Computed values

crystal & space group & case & theory & remark & result & experiment \\
\hline
TiCaAsBr & No. 25 & - & DFT (PBEsol) & - & average DOS within approximately ±0.2 eV of the Fermi level 0.890 states/eV per atom; average v_F 2.609 10⁵ m/s; spin polarization near the Fermi level 72.27 %; maximum local spin moment 1.354 μB & - \\
CuBi & No. 194 & - & DFT (PBE) & - & average DOS within approximately ±0.2 eV of the Fermi level 0.417 states/eV per atom; average v_F 8.581 10⁵ m/s; Drude plasma energy ħω_p averaged over directions 8.095 eV; Drude plasma frequency for light polarized in the basal plane 8.141 eV; mean ρ_0 × λ over crystal directions 8.768 10⁻¹⁶ Ω m²; ab-plane ρ × λ 8.667 10⁻¹⁶ Ω m² & - \\
VTi2Hf2N5 & No. 139 & - & DFT (PBE) & - & average DOS within approximately ±0.2 eV of the Fermi level 0.510 states/eV per atom & - \\
ZnLaSbS & No. 129 & - & DFT-LDA & - & average DOS within approximately ±0.2 eV of the Fermi level 0.137 states/eV per atom & - \\
PdHfSe4 & No. 10 & - & rev-vdW-DF2 & doubtful & average DOS within approximately ±0.2 eV of the Fermi level 0.216 states/eV per atom & - \\
Ti2CS & P63/mmc & - & DFT (PBE) & - & average DOS within approximately ±0.2 eV of the Fermi level 0.252 states/eV per atom & - \\
L21 SnCoCu2 & - & - & r2SCAN meta-GGA & doubtful & average DOS within approximately ±0.2 eV of the Fermi level 0.916 states/eV per atom; average v_F 3.062 10⁵ m/s; spin polarization near the Fermi level -69.71 %; maximum local spin moment 1.505 μB & - \\
NbGe2 & I4/mmm & at 9 GPa & DFT (PBEsol) & - & average DOS within approximately ±0.2 eV of the Fermi level 0.287 states/eV per atom; average v_F 7.288 10⁵ m/s & - \\
SnRuBa2O6 & No. 123 & - & DFT (PBEsol) & - & average DOS within approximately ±0.2 eV of the Fermi level 0.368 states/eV per atom; spin polarization near the Fermi level -42.45 %; maximum local spin moment 1.335 μB & - \\
CoPd3 & P63/mmc & at 4 GPa & DFT (PBEsol) & - & average DOS within approximately ±0.2 eV of the Fermi level 1.366 states/eV per atom; spin polarization near the Fermi level -72.84 %; maximum local spin moment 2.055 μB; ΔH relative to P4/mmm -68.50 meV atom⁻¹ & CoPd3 (phase not stated) at ambient pressure: ordered moment 2 μB (for Co, neutron diffraction) \\
Cu4CoIrMoW & No. 38 & - & r2SCAN meta-GGA & - & average DOS within approximately ±0.2 eV of the Fermi level 0.879 states/eV per atom & - \\
NiFeO3 & No. 148 & - & DFT (PBEsol) & - & average DOS within approximately ±0.2 eV of the Fermi level 0.683 states/eV per atom; maximum local spin moment 1.296 μB & - \\